Crystal & Symmetry & Functional & Result \\
\hline
VMn$_2$NiO$_6$ & R3 & r2SCAN+rVV10 & ρ$_{calc}$ 5.41 g/cc; cohesive energy 5.49 eV/atom \\
Ag3TaTe4 & P-43m & HSE06 & magnetic moment 0.0 μB per atom \\